Computed values

According to DFT-r2SCAN, a (001) slab of wadsleyite (Mg2SiO4) (#74) (terminated by half a plane of Mg2O8 over Mg, from the bulk band edges) has an ionization potential of 7.17 eV. At the DFT-HSE06 level, the BaZn2Si2O7 (111) surface (#63) (terminated by Ba over 2 O, from the bulk band edges) shows an ionization potential of 6.63 eV. At the DFT-HSE06 level, the BaAlF5 (100) surface (#19) (terminated by F over F, F and F, from the bulk band edges) shows an ionization potential of 10.55 eV. At the DFT-HSE06 level, the Li3PS4 (100) surface (#31) (terminated by Li over S, from the bulk band edges) shows an ionization potential of 6.83 eV. At the DFT-HSE06 level, the W2MoSe2S4 (0001) surface (#187) (terminated by S over W, S and Se, from the bulk band edges) shows an ionization potential of 5.52 eV. According to DFT-r2SCAN, the (100) surface of Ca5Al6O14 (Cmc21) (ending in 2 O over CaAl, from the bulk band edges) has an ionization potential of 5.50 eV. According to DFT-r2SCAN, the YZr4O9 (001) surface (#1) (terminated by O over Zr and O, from the bulk band edges) has an ionization potential of 2.62 eV. According to DFT-HSE06, the LuMoO4 (110) surface (#15) (terminated by LuO over O, from the bulk band edges) has an ionization potential of 3.92 eV. According to DFT-HSE06, the KGdPdO3 (100) surface (#12) (terminated by O over GdO, from the bulk band edges) has an ionization potential of 4.33 eV. According to DFT-r2SCAN, the Sc7Cl12 (11-20) surface (#146) (terminated by Cl over Cl and Cl, from the bulk band edges) has an ionization potential of 4.36 eV. According to r²SCAN+U+rVV10, the (110) surface of Tl2MnF5·H2O (Cmcm) (ending in half a plane of Tl over O, from the bulk band edges) has an ionization potential of 6.27 eV. According to r²SCAN+rVV10, the Cd2TeSe (100) surface (#115) (terminated by CdTe over CdSe, from the bulk band edges) has an ionization potential of 5.68 eV. At the DFT-HSE06 level, the (10-10) surface of GaAlN2 (P3m1) (ending in GaN over AlN, from the bulk band edges) shows an ionization potential of 6.45 eV. At the DFT-HSE06 level, the Ba3Al3P5 (01-12) surface (#167) (terminated by Al over P and Ba, from the bulk band edges) shows an ionization potential of 4.39 eV. At the r²SCAN+rVV10 level, the GeF2 (211) surface (#62) (terminated by half a plane of F over F, from the bulk band edges) shows an ionization potential of 7.21 eV. According to DFT-HSE06, the C6H6Cl2FeN2S2 (201) surface (#15) (terminated by H over H, C, C (out of CCl), Cl (out of CCl), H, S, N and FeC2, from the bulk band edges) has an ionization potential of 4.95 eV. At the r²SCAN+U level, the Sr2CoSbO6 (111) surface (#12) (terminated by 2 O over O, from the bulk band edges) shows an ionization potential of 6.53 eV. According to r²SCAN+U, the Y3MoO7 (001) surface (#20) (terminated by Y2O3 over 2 O, from the bulk band edges) has an ionization potential of 3.56 eV. At the DFT-HSE06 level, the ScInTe3 (010) surface (#36) (terminated by Te over Te and In, from the bulk band edges) shows an ionization potential of 5.53 eV. According to DFT-r2SCAN, the Ba4ZrO6 (10-11) surface (#167) (terminated by O over 2 Ba, from the bulk band edges) has an ionization potential of 3.31 eV. According to DFT-HSE06, the Ta12MoO33 (10-1) surface (#5) (terminated by O over half a plane of Ta, half a plane of O, O (out of 3 O), half a plane of Ta, 2 O (out of 3 O), half a plane of O, half a plane of Ta and O, from the bulk band edges) has an ionization potential of 6.67 eV. According to DFT-HSE06, the chalcopyrite Ga2SbAs (110) surface (terminated by Ga over SbAs, from the bulk band edges) has an ionization potential of 5.00 eV. According to DFT-HSE06, the Ba3Sc(CO3)F7 (110) surface (#63) (terminated by Ba over 3 F, from the bulk band edges) has an ionization potential of 6.61 eV. At the DFT-HSE06 level, the BiZn2SbO6 (11-20) surface (#146) (terminated by 2 O over O and BiZn2Sb, from the bulk band edges) shows an ionization potential of 7.27 eV.